{"compound": "silicon at the Σ3 (111)[11̄0] symmetric tilt grain boundary in fcc iridium", "system": "Γ = 1/0.77 atoms/nm²", "method": "PBEsol", "remark": "only its sign in r2SCAN was checked against measurements", "Rice-Wang change in the work of separation per solute atom (negative if embrittling) (solute left where the cleavage finds it) [eV]": -0.64}
{"compound": "exit-channel complex of the protolysis Co(CH₂CHCH₂)(CO)₃(g) + HCOOH(g) → Co(HCOO)(CO)₃(g) + CH₃CHCH₂(g)", "system": "singlet spin state", "method": "PBE0-D3(BJ)//ωB97X-D3(BJ)", "remark": "not checked against measurements", "enthalpy at 298 K relative to the separated reactants [kJ/mol]": -26.4}
{"compound": "interstitial H in amorphous Ga-Zn oxide (Ga:Zn = 2:1)", "system": "charge +1, as a hydroxyl whose O is bonded to Ga at 1.84 Å, Zn at 1.89 Å, with the next O 1.74 Å from H", "method": "r2SCAN", "remark": "a learned potential made the glass; this method's wavenumbers just missed their lab check", "harmonic O-H stretch wavenumber [cm-1]": 3264, "O-H bond length [Å]": 0.987, "Bader charge of H [e]": 0.64}
{"compound": "the reaction Ti(N(CH3)2)3(Cp)* + H* → Ti(N(CH3)2)2(Cp)* + HN(CH3)2* on Si-terminated C49-TiSi2(021) (axes a < c < b)", "method": "rev-vdW-DF2", "remark": "the saddle is only one stage's, and another may be higher; DFT didn't follow the whole path", "Ti-N distance in the transition state (breaking bond) [Å]": 2.07, "N-H distance in the transition state (forming bond) [Å]": 1.48, "magnitude of the transition state's imaginary frequency (rigid slab) [cm-1]": 1045, "net Bader charge on the adsorbate in the transition state [e]": -0.09, "zero-point correction to the forward barrier [eV]": -0.05}
{"compound": "aqueous reaction in which HF breaks the Ge-Ge bond of the Ge model cluster GeH(GeH₃)F-GeH₃", "system": "with 3 extra explicit water molecules and 1 M etchant, via an associative route", "method": "LC-ωPBE-D3(BJ)/SMD//B3LYP-D4", "remark": "this method missed its lab check; the change with temperature is unreliable; ωB97M-V's barriers for Ge and SiGe are far above those from measured etch rates", "log10 of the Eyring rate per bond in s⁻¹ (80 °C, 1 mol/L of etchant)": -12.7}
{"compound": "gaseous NbF5(PH3)", "system": "name: pentafluoro(phosphine)niobium", "method": "PBE0-D3(BJ)//ωB97X-D3(BJ)", "remark": "not checked against measurements; DFT may falsely share the charge between the ion's pieces", "adiabatic ionization energy (the cation is in loosely held pieces) [eV]": 9.61}
{"compound": "gas-phase electron-impact dissociative ionization e + Si(SiH₃)Cl₂ → SiCl₂⁺ + SiH₃ + 2e", "method": "PBE0-D3(BJ)//ωB97X-D3(BJ)", "remark": "not checked against measurements", "thermochemical threshold energy at 0 K [eV]": 11.15}
{"compound": "the reaction CHCCHCO* → CCCHCO* + H* on Si-terminated CoSi2(111)", "method": "harmonic transition-state theory on optB88-vdW//rev-vdW-DF2", "remark": "the same calculation in rev-vdW-DF2 missed its lab check on barriers", "log10 of the forward rate constant in s⁻¹ (200 °C)": -0.6, "log10 of the forward rate constant in s⁻¹ (300 °C)": 1.9, "log10 of the forward rate constant in s⁻¹ (400 °C)": 3.7, "log10 of the backward rate constant in s⁻¹ (300 °C, per site at unit coverages)": 7.0, "log10 of the reaction probability per collision from the gas (300 °C)": 0.0}
{"compound": "the gas-phase dissociation Mn(MeCp)(CO)2 → Mn(MeCp)(CO) + CO", "method": "ωB97M-V//ωB97X-D3(BJ)", "remark": "not checked against measurements; a ground state's spin is unsure", "bond dissociation energy at 0 K [eV]": 0.98}
{"compound": "RhI₃(ads) → RhI₂(ads) + I(ads) on the Rh(111) surface", "method": "harmonic transition-state theory on rev-vdW-DF2", "remark": "this method missed its lab check on barriers", "log10 of the forward rate constant in s⁻¹ (200 °C)": 10.0, "log10 of the forward rate constant in s⁻¹ (300 °C)": 10.5, "log10 of the forward rate constant in s⁻¹ (400 °C)": 10.8, "log10 of the backward rate constant in s⁻¹ (300 °C, per site at unit coverages)": 10.3, "log10 of the reaction probability per collision from the gas (300 °C)": 0.0}
{"compound": "In-Ga-Zn oxide (amorphous, 1:1:4 metal atomic ratio)", "system": "Ga atom (bonded to 4 O; to 5 O without the defect; 2.01 Å from the defect) at an O vacancy (charge 0; the missing O was bonded to 1 In, 1 Ga and 1 Zn; nearest metals In at 1.9 Å, Zn at 2.0 Å, Ga at 2.0 Å, Zn at 3.2 Å and Zn at 3.3 Å)", "method": "HSE06 on r2SCAN geometries", "remark": "such values missed their lab check; a learned potential made the glass; it may ionize in a larger cell", "quadrupole coupling C_Q of ⁷¹Ga [MHz]": -12.5}
{"compound": "ZnInGaO4", "space_group": "R3m", "system": "Ir on Ga's site", "method": "r2SCAN", "distance from the Ir atom to its nearest neighbour, O (charge +3) [Å]": 1.88, "displacement of the Ir atom from the lattice site (charge +3) [Å]": 0.12, "distance from the Ir atom to its nearest neighbour, O (charge +2) [Å]": 1.93, "displacement of the Ir atom from the lattice site (charge +2) [Å]": 0.01, "distance from the Ir atom to its nearest neighbour, O (charge +1) [Å]": 1.93, "displacement of the Ir atom from the lattice site (charge +1) [Å]": 0.14}